DFT results

With PBEsol, we obtain for trigonal Cd2HgS2Se (11-20) (space group P3m1, No. 156) (8.4 Å film) a mean distance to the closest neighbouring atom of 2.499 Å, an extent of the slab's atomic coordinates along the surface normal of 7.112 Å and a smallest interatomic separation of 2.452 Å.

Calculations on a (100) film of ThSb2 (about 9 Å thick, with Bi for the outermost Sb) with PBEsol yield a mean distance to the closest neighbouring atom of 3.104 Å, a thickness d from the bottommost to the topmost atom of 7.944 Å and a substituent–host NN distance in the slab of 3.133 Å.

With PBEsol, we obtain for hexagonal Si2TaTi (11-20) (space group P-6m2, No. 187) (8.7 Å film) a mean distance to the closest neighbouring atom of 2.564 Å, an extent of the slab's atomic coordinates along the surface normal of 7.152 Å and a smallest interatomic separation of 2.528 Å.

Calculations on trigonal AlAs3Ga2 (11-20) (space group P3m1, No. 156) (6.0 Å film) with r2SCAN yield a mean distance to the closest neighbouring atom of 2.438 Å, an extent of the slab's atomic coordinates along the surface normal of 4.476 Å and a smallest interatomic separation of 2.422 Å.

Calculations on orthorhombic GeO4Si (100) (space group Pmn2_1, No. 31) (4.2 Å film) with PBEsol yield a mean distance to the closest neighbouring atom of 1.688 Å, an extent of the slab's atomic coordinates along the surface normal of 4.830 Å and a smallest interatomic separation of 1.527 Å.

Calculations on the (110) surface of L10 NiPt (space group P4/mmm) (11.5 Å film) with PBE yield a mean distance to the closest neighbouring atom of 2.607 Å, an extent of the slab's atomic coordinates along the surface normal of 9.566 Å and a smallest interatomic separation of 2.575 Å.

Calculations on a two-dimensional structure of triclinic ClRe3S4 (space group P-1, No. 2) (1 layer) with PBE+D3(BJ) yield a mean distance to the closest neighbouring atom of 2.376 Å, a thickness d from the bottommost to the topmost atom of 7.905 Å, a length of lattice vector a of 6.329 Å and a unit cell dimension b of 6.365 Å.

With r2SCAN, we obtain for γ-CuTi (001) (space group P4/nmm, No. 129) (17.5 Å film) a mean distance to the closest neighbouring atom of 2.576 Å, an extent of the slab's atomic coordinates along the surface normal of 15.74 Å and a smallest interatomic separation of 2.538 Å.